Simulation summary

InHSe in P-1, no. 2 by rev-vdW-DF2 => VRH shear modulus G 7.91 GPa, isotropic Young's modulus in the Voigt–Reuss–Hill (VRH) scheme 19.24 GPa, Hill-averaged Poisson ratio 0.216
SrTlO6I in P312, no. 149 by hybrid DFT (HSE06) => VRH shear modulus G 36.72 GPa, isotropic Young's modulus in the Voigt–Reuss–Hill (VRH) scheme 96.28 GPa, C11 184.1 GPa, C12 105.5 GPa, C13 45.26 GPa, C33 88.43 GPa
Zr3TaSb2As2 in P-6m2 by SevenNet-0 (machine-learned potential) => VRH shear modulus G 21.50 GPa, isotropic Young's modulus in the Voigt–Reuss–Hill (VRH) scheme 60.15 GPa, C11 105.0 GPa, C12 86.64 GPa, C13 100.0 GPa, C33 141.1 GPa
NbMnIrAl in F-43m, no. 216 by hybrid DFT (HSE06) => VRH shear modulus G 148.7 GPa, isotropic Young's modulus in the Voigt–Reuss–Hill (VRH) scheme 371.1 GPa, C11 423.2 GPa, C12 156.6 GPa, C44 159.9 GPa, Hill-averaged Poisson ratio 0.248
SnGe in F-43m by GFN1-xTB (tight binding) => VRH shear modulus G 22.94 GPa, isotropic Young's modulus in the Voigt–Reuss–Hill (VRH) scheme 61.58 GPa, Hill-averaged Poisson ratio 0.342, theoretical Vickers hardness (H_v, empirical model) 3.464 GPa, polycrystalline longitudinal sound velocity 4.126 km/s, polycrystalline transverse sound velocity 2.021 km/s
HfFeCo4 in F-43m, no. 216 by PET-OMat-S (machine-learned potential) => VRH shear modulus G 50.68 GPa, isotropic Young's modulus in the Voigt–Reuss–Hill (VRH) scheme 138.0 GPa, C11 224.0 GPa, C12 136.3 GPa, C44 55.83 GPa, Hill-averaged Poisson ratio 0.361
Rb2NaTa3S9 in P-3m1 by SevenNet-0 (machine-learned potential) => VRH shear modulus G 30.98 GPa, isotropic Young's modulus in the Voigt–Reuss–Hill (VRH) scheme 81.20 GPa, C11 116.2 GPa, C12 44.68 GPa, C13 54.23 GPa, C33 103.8 GPa
ZrTiSi3 in Cmmm, no. 65 by PET-OMat-S (machine-learned potential) => VRH shear modulus G 69.87 GPa, isotropic Young's modulus in the Voigt–Reuss–Hill (VRH) scheme 173.2 GPa, Hill-averaged Poisson ratio 0.239, polycrystalline longitudinal sound velocity 6.889 km/s, polycrystalline transverse sound velocity 4.032 km/s, Debye temperature (elastic) 515.1 K
SbBr3 (antimony tribromide) in P-31m, no. 162 by DFT (LDA) => VRH shear modulus G 6.65 GPa, isotropic Young's modulus in the Voigt–Reuss–Hill (VRH) scheme 17.24 GPa, C11 28.82 GPa, C12 12.86 GPa, C13 6.18 GPa
K3In2Br5 in I4/mmm, no. 139 by PET-OMat-S (machine-learned potential) => VRH shear modulus G 7.00 GPa, isotropic Young's modulus in the Voigt–Reuss–Hill (VRH) scheme 18.17 GPa, C11 23.92 GPa, C12 15.05 GPa, C13 6.02 GPa, C33 33.31 GPa
SrCd2Sb2 in P-3m1, on the lattice of SrCd2As2 by DFT (r2SCAN) => VRH shear modulus G 22.53 GPa, isotropic Young's modulus in the Voigt–Reuss–Hill (VRH) scheme 62.14 GPa, C11 133.6 GPa, C12 75.67 GPa, C13 61.53 GPa
Cd5Hg2STe6 in Cm, no. 8 by Stillinger-Weber (force field) => VRH shear modulus G 19.63 GPa, isotropic Young's modulus in the Voigt–Reuss–Hill (VRH) scheme 51.38 GPa, Hill-averaged Poisson ratio 0.308, polycrystalline longitudinal sound velocity 3.320 km/s, polycrystalline transverse sound velocity 1.747 km/s, Debye temperature (elastic) 182.3 K
FeCo6Pt7 in C2/m, no. 12 by PET-OMat-S (machine-learned potential) => VRH shear modulus G 97.33 GPa, isotropic Young's modulus in the Voigt–Reuss–Hill (VRH) scheme 236.0 GPa, Hill-averaged Poisson ratio 0.212, polycrystalline longitudinal sound velocity 4.140 km/s, polycrystalline transverse sound velocity 2.502 km/s, Debye temperature (elastic) 345.5 K
Sb6TeO12 in R-3, no. 148 by DFT (PBEsol) => VRH shear modulus G 15.05 GPa, isotropic Young's modulus in the Voigt–Reuss–Hill (VRH) scheme 39.03 GPa, C11 41.69 GPa, C12 17.29 GPa, C13 16.92 GPa
Au6NiBi in P4/mmm, no. 123, at the lattice parameters of Pd6NiBi by PET-OMat-S (machine-learned potential) => VRH shear modulus G 27.18 GPa, isotropic Young's modulus in the Voigt–Reuss–Hill (VRH) scheme 78.73 GPa, C11 272.4 GPa, C12 239.4 GPa, C13 247.3 GPa, C33 266.6 GPa
HgSnSe in P3m1, no. 156 by DFT (r2SCAN) => VRH shear modulus G 8.25 GPa, isotropic Young's modulus in the Voigt–Reuss–Hill (VRH) scheme 22.16 GPa, C11 52.43 GPa, C12 26.23 GPa, C13 17.26 GPa
Li2SiSe3 in Cc by DFT (PBEsol) => VRH shear modulus G 11.50 GPa, isotropic Young's modulus in the Voigt–Reuss–Hill (VRH) scheme 30.63 GPa, Hill-averaged Poisson ratio 0.332, polycrystalline longitudinal sound velocity 3.649 km/s, polycrystalline transverse sound velocity 1.830 km/s
CSe2 (carbon diselenide) in Cmce, no. 64, under an applied pressure of 0.5 GPa by rVV10 => VRH shear modulus G 4.43 GPa, isotropic Young's modulus in the Voigt–Reuss–Hill (VRH) scheme 11.94 GPa, Hill-averaged Poisson ratio 0.347
Sn2GeSi5 in Ima2, no. 46 by DFT (PBEsol) => VRH shear modulus G 43.71 GPa, isotropic Young's modulus in the Voigt–Reuss–Hill (VRH) scheme 109.0 GPa, max. Γ phonon freq. (computed cell) 434.5 cm^-1, energy relative to the ordered Amm2 structure 7.740 meV/atom, Hill-averaged Poisson ratio 0.246, theoretical Vickers hardness (H_v, empirical model) 6.600 GPa
ZnWO4 (zinc tungstate) in P2/c, no. 13 by DFT (PBEsol) => VRH shear modulus G 57.03 GPa, isotropic Young's modulus in the Voigt–Reuss–Hill (VRH) scheme 152.9 GPa, Hill-averaged Poisson ratio 0.340, polycrystalline longitudinal sound velocity 5.457 km/s, polycrystalline transverse sound velocity 2.686 km/s
Fe5Ir in Amm2 by SevenNet-0 (machine-learned potential) (remark: doubtful: it relaxed to a cell whose proportions differ from the given one's by over 8%) => VRH shear modulus G 38.79 GPa, isotropic Young's modulus in the Voigt–Reuss–Hill (VRH) scheme 107.7 GPa, Hill-averaged Poisson ratio 0.388, polycrystalline longitudinal sound velocity 4.431 km/s, polycrystalline transverse sound velocity 1.893 km/s, Debye temperature (elastic) 277.8 K
RhPd2Pt2 in C2/m, no. 12 by MACE-MPA-0 (machine-learned potential) => VRH shear modulus G 70.77 GPa, isotropic Young's modulus in the Voigt–Reuss–Hill (VRH) scheme 190.9 GPa, Hill-averaged Poisson ratio 0.348, polycrystalline longitudinal sound velocity 4.440 km/s, polycrystalline transverse sound velocity 2.141 km/s, Debye temperature (elastic) 289.3 K
Ag3AuO6 in P1 by MACE-MPA-0 (machine-learned potential) => VRH shear modulus G 25.61 GPa, isotropic Young's modulus in the Voigt–Reuss–Hill (VRH) scheme 67.11 GPa, Hill-averaged Poisson ratio 0.310, polycrystalline longitudinal sound velocity 3.534 km/s, polycrystalline transverse sound velocity 1.854 km/s, Debye temperature (elastic) 257.8 K
TaNbCo4 in F-43m, no. 216 by MACE-MPA-0 (machine-learned potential) => VRH shear modulus G 77.15 GPa, isotropic Young's modulus in the Voigt–Reuss–Hill (VRH) scheme 209.1 GPa, C11 331.0 GPa, C12 195.2 GPa, C44 84.03 GPa, Hill-averaged Poisson ratio 0.355
InAlPSb in Pmc21 by DFT (PBEsol) => VRH shear modulus G 29.31 GPa, isotropic Young's modulus in the Voigt–Reuss–Hill (VRH) scheme 75.58 GPa, Hill-averaged Poisson ratio 0.289, theoretical Vickers hardness (H_v, empirical model) 4.426 GPa, polycrystalline longitudinal sound velocity 4.659 km/s
SrCaSb4O8 in Cm by MACE-MPA-0+D3(BJ) (machine-learned potential) => VRH shear modulus G 13.87 GPa, isotropic Young's modulus in the Voigt–Reuss–Hill (VRH) scheme 36.83 GPa, Hill-averaged Poisson ratio 0.328
Ga6N3PAs2 in P3m1 by PET-OMAD-S (machine-learned potential) => VRH shear modulus G 42.99 GPa, isotropic Young's modulus in the Voigt–Reuss–Hill (VRH) scheme 112.6 GPa, C11 144.5 GPa, C12 73.54 GPa, C13 62.00 GPa, C33 209.9 GPa
AlCoNiCu in Pmmm, no. 47 by hybrid DFT (HSE06) (remark: doubtful) => VRH shear modulus G 53.58 GPa, isotropic Young's modulus in the Voigt–Reuss–Hill (VRH) scheme 142.7 GPa, Hill-averaged Poisson ratio 0.332, polycrystalline longitudinal sound velocity 5.430 km/s, polycrystalline transverse sound velocity 2.727 km/s, Debye temperature (elastic) 397.8 K
K2SrZn2Se3S in P1, no. 1, P1 atomic arrangement with 44% mixed pairs by SevenNet-0 (machine-learned potential) => VRH shear modulus G 9.97 GPa, isotropic Young's modulus in the Voigt–Reuss–Hill (VRH) scheme 26.13 GPa, max. Γ phonon freq. (computed cell) 279.2 cm^-1, energy relative to the ordered Cm structure -4.630 meV/atom, Hill-averaged Poisson ratio 0.310, polycrystalline longitudinal sound velocity 3.155 km/s
Ir3Ni in R-3m, no. 166 by MACE-MPA-0 (machine-learned potential) => VRH shear modulus G 169.7 GPa, isotropic Young's modulus in the Voigt–Reuss–Hill (VRH) scheme 436.9 GPa, C11 638.2 GPa, C12 251.9 GPa, C13 197.4 GPa, C33 536.2 GPa
Be2CuScTe4 in I-42m by SevenNet-l3i5 (machine-learned potential) => VRH shear modulus G 16.59 GPa, isotropic Young's modulus in the Voigt–Reuss–Hill (VRH) scheme 44.39 GPa, C11 56.46 GPa, C12 38.08 GPa, C13 38.53 GPa, C33 69.31 GPa
Rb2NaBi in P6_3/mmc, no. 194, at the lattice parameters of K2NaBi by DFT (r2SCAN) => VRH shear modulus G 9.49 GPa, isotropic Young's modulus in the Voigt–Reuss–Hill (VRH) scheme 24.37 GPa, C11 33.38 GPa, C12 11.88 GPa, C13 10.26 GPa